DFT results

Formula  System  Functional  Remark  Share of sites whose stable charge is +2 [%]  Share of sites whose stable charge is 0 [%]
an O vacancy in amorphous In-Ga oxide (In:Ga = 2:1)  29 sampled sites that can trap electrons, Fermi level at the conduction band minimum  DD-PBE0  a learned potential made the glass; not checked against measurements  59  41
an O vacancy in amorphous In-Zn oxide (In:Zn = 5:1)  21 sampled sites that can trap electrons, Fermi level at the conduction band minimum  HSE06  a learned potential made the glass; not checked against measurements  95  5